diamond cubic Si, F-Sn pair (F_i–Sn_Si), net spin 0 μB at charge +1 and 1 μB at charge 0, in a metastable form at charge +1
functional: DD-r2SCAN
remark: it has rearranged away from the named sites; one charge is never the lowest (negative U); the pair isn't bound at some charges; such values missed their lab check
reorganization energy in charge state +1, from the optimized geometry of charge state 0: 0.13 eV
Huang–Rhys factor in charge state +1, starting from the geometry of charge state 0: 12
effective vibrational energy ħΩ of the charge +1 state along the +1/0 configuration coordinate: 11 meV
effective vibrational energy ħΩ of the charge 0 state along the +1/0 configuration coordinate: 11 meV
emission FWHM at 0 K for hole capture in charge state 0: 0.08 eV

alpha-Al2O3 (R-3c), interstitial Al, net spin 0 μB at charge +1 and 1 μB at charge 0, in a metastable form at charge +1
functional: HISS
remark: a lower electronic state was found; such values missed their lab check
reorganization energy in charge state +1, from the optimized geometry of charge state 0: 2.68 eV
Huang–Rhys factor in charge state +1, starting from the geometry of charge state 0: 47
effective vibrational energy ħΩ of the charge +1 state along the +1/0 configuration coordinate: 53 meV
effective vibrational energy ħΩ of the charge 0 state along the +1/0 configuration coordinate: 54 meV
emission FWHM at 0 K for hole capture in charge state 0: 0.76 eV

ZB GaAs, vacancy-Te pair (V_Ga–Te_As), net spin 1 μB at charge -1 and 0 μB at charge -2
functional: HISS
remark: such values missed their lab check
reorganization energy in charge state -1, from the optimized geometry of charge state -2: 0.24 eV
Huang–Rhys factor in charge state -1, starting from the geometry of charge state -2: 18
effective vibrational energy ħΩ of the charge -1 state along the -1/-2 configuration coordinate: 13 meV
reorganization energy in charge state -2, from the optimized geometry of charge state -1: 0.37 eV
Huang–Rhys factor in charge state -2, starting from the geometry of charge state -1: 25
effective vibrational energy ħΩ of the charge -2 state along the -1/-2 configuration coordinate: 14 meV

4H-SiC (P6_3mc), H-vacancy pair (H_i–V_C), on the quasi-cubic site of C, net spin 1 μB at charge +2 and 0 μB at charge +1, in a metastable form at charge +2
functional: r2SCAN
remark: one charge is never the lowest (negative U); such values missed their lab check
reorganization energy in charge state +2, from the optimized geometry of charge state +1: 0.73 eV
Huang–Rhys factor in charge state +2, starting from the geometry of charge state +1: 17
effective vibrational energy ħΩ of the charge +2 state along the +2/+1 configuration coordinate: 40 meV
reorganization energy in charge state +1, from the optimized geometry of charge state +2: 0.77 eV
Huang–Rhys factor in charge state +1, starting from the geometry of charge state +2: 16
effective vibrational energy ħΩ of the charge +1 state along the +2/+1 configuration coordinate: 44 meV

monoclinic HfO2, H-Y pair (H_i–Y_Hf), net spin 0 μB at charge 0 and 1 μB at charge -1
functional: HISS
remark: one charge is never the lowest (negative U); from an extrapolated curve; such values missed their lab check
reorganization energy in charge state -1, from the optimized geometry of charge state 0: 0.93 eV
Huang–Rhys factor in charge state -1, starting from the geometry of charge state 0: 24

cubic diamond (C), substitutional Tc dopant (Tc_C), net spin 2 μB at charge +1 and 1 μB at charge 0
functional: r2SCAN
remark: such values missed their lab check
reorganization energy in charge state +1, from the optimized geometry of charge state 0: 0.04 eV
Huang–Rhys factor in charge state +1, starting from the geometry of charge state 0: 0.42
effective vibrational energy ħΩ of the charge +1 state along the +1/0 configuration coordinate: 96 meV
reorganization energy in charge state 0, from the optimized geometry of charge state +1: 0.04 eV
Huang–Rhys factor in charge state 0, starting from the geometry of charge state +1: 0.42
effective vibrational energy ħΩ of the charge 0 state along the +1/0 configuration coordinate: 97 meV

periclase (MgO), Au on the Mg site (Au_Mg), net spin 1 μB at charge +2 and 2 μB at charge +1
functional: DD-r2SCAN
remark: the spin is unsure; a lower electronic state was found; such values missed their lab check
reorganization energy in charge state +2, from the optimized geometry of charge state +1: 1.56 eV
Huang–Rhys factor in charge state +2, starting from the geometry of charge state +1: 22
effective vibrational energy ħΩ of the charge +2 state along the +2/+1 configuration coordinate: 67 meV
reorganization energy in charge state +1, from the optimized geometry of charge state +2: 1.73 eV
Huang–Rhys factor in charge state +1, starting from the geometry of charge state +2: 25
effective vibrational energy ħΩ of the charge +1 state along the +2/+1 configuration coordinate: 63 meV

tetragonal SrTiO3 (I4/mcm), Cu on Ti's site, net spin 0 μB at charge +1 and 1 μB at charge 0
functional: r2SCAN
remark: depends on the cell's size; may include a distortion of the host itself; such values missed their lab check
reorganization energy in charge state +1, from the optimized geometry of charge state 0: 0.86 eV
Huang–Rhys factor in charge state +1, starting from the geometry of charge state 0: 21
effective vibrational energy ħΩ of the charge +1 state along the +1/0 configuration coordinate: 31 meV
reorganization energy in charge state 0, from the optimized geometry of charge state +1: 1.06 eV
Huang–Rhys factor in charge state 0, starting from the geometry of charge state +1: 23
effective vibrational energy ħΩ of the charge 0 state along the +1/0 configuration coordinate: 39 meV

HfZrO4 (hafnium zirconium oxide) (Pc), La on the Hf site (La_Hf), net spin 3 μB at charge +2 and 2 μB at charge +1
functional: DD-r2SCAN
remark: the same atoms are lower as another defect; the spin is unsure; from an extrapolated curve; such values missed their lab check
reorganization energy in charge state +2, from the optimized geometry of charge state +1: 1.13 eV
Huang–Rhys factor in charge state +2, starting from the geometry of charge state +1: 34

zinc-blende BP, Zn on B's site
functional: DD-RSH-CAM
remark: a charge may not be stable; unreliable, as a larger cell changes the relaxation energy greatly; this method missed its lab check on levels
lattice relaxation energy for electron capture by the 0 charge state: 0.15 eV

zinc blende InP (F-43m), Sb on the In site (Sb_In), net spin 1 μB at charge +1 and 0 μB at charge 0
functional: HISS
remark: such values missed their lab check
reorganization energy in charge state +1, from the optimized geometry of charge state 0: 0.21 eV
Huang–Rhys factor in charge state +1, starting from the geometry of charge state 0: 9.1
effective vibrational energy ħΩ of the charge +1 state along the +1/0 configuration coordinate: 21 meV
reorganization energy in charge state 0, from the optimized geometry of charge state +1: 0.21 eV
Huang–Rhys factor in charge state 0, starting from the geometry of charge state +1: 9.2
effective vibrational energy ħΩ of the charge 0 state along the +1/0 configuration coordinate: 21 meV

hexagonal GaN, N-In pair (N_i–In_Ga), net spin 1 μB at charge 0 and 0 μB at charge -1
functional: HSE06
remark: the pair isn't bound at some charges; such values missed their lab check
reorganization energy in charge state 0, from the optimized geometry of charge state -1: 0.87 eV
Huang–Rhys factor in charge state 0, starting from the geometry of charge state -1: 26
effective vibrational energy ħΩ of the charge 0 state along the 0/-1 configuration coordinate: 30 meV
reorganization energy in charge state -1, from the optimized geometry of charge state 0: 0.84 eV
Huang–Rhys factor in charge state -1, starting from the geometry of charge state 0: 22
effective vibrational energy ħΩ of the charge -1 state along the 0/-1 configuration coordinate: 34 meV

quartz (SiO2) (P3_221), H-Ge pair (H_i–Ge_Si), net spin 0 μB at charge +1 and 1 μB at charge 0
functional: HSE06
remark: it has rearranged away from the named sites; one charge is never the lowest (negative U); such values missed their lab check
reorganization energy in charge state +1, from the optimized geometry of charge state 0: 3.21 eV
reorganization energy in charge state 0, from the optimized geometry of charge state +1: 2.38 eV

m-ZrO2, N on the O site (N_O), on the O site with 3 Zr neighbours at a mean 2.09 Å, net spin 0 μB at charge +5 and 1 μB at charge +4
functional: DD-r2SCAN
remark: it has rearranged away from the named sites; such values missed their lab check
reorganization energy in charge state +5, from the optimized geometry of charge state +4: 1.39 eV
Huang–Rhys factor in charge state +5, starting from the geometry of charge state +4: 29
effective vibrational energy ħΩ of the charge +5 state along the +5/+4 configuration coordinate: 43 meV
reorganization energy in charge state +4, from the optimized geometry of charge state +5: 1.47 eV
Huang–Rhys factor in charge state +4, starting from the geometry of charge state +5: 29
effective vibrational energy ħΩ of the charge +4 state along the +5/+4 configuration coordinate: 46 meV

wurtzite AlN (P63mc), Ca on Al's site next to a vacancy of N, net spin 0 μB at charge +2 and 1 μB at charge +1
functional: r2SCAN
remark: such values missed their lab check
reorganization energy in charge state +2, from the optimized geometry of charge state +1: 1.01 eV
Huang–Rhys factor in charge state +2, starting from the geometry of charge state +1: 27
effective vibrational energy ħΩ of the charge +2 state along the +2/+1 configuration coordinate: 32 meV
reorganization energy in charge state +1, from the optimized geometry of charge state +2: 1.18 eV
Huang–Rhys factor in charge state +1, starting from the geometry of charge state +2: 29
effective vibrational energy ħΩ of the charge +1 state along the +2/+1 configuration coordinate: 36 meV

β-Si3N4 (P63/m), vacancy of N next to interstitial H, on the N site with 3 Si neighbours at a mean 1.74 Å, net spin 0 μB at charge 0 and 1 μB at charge -1, in a metastable form at charge 0
functional: HSE06
remark: one charge is never the lowest (negative U); such values missed their lab check
reorganization energy in charge state 0, from the optimized geometry of charge state -1: 1.46 eV
reorganization energy in charge state -1, from the optimized geometry of charge state 0: 1.41 eV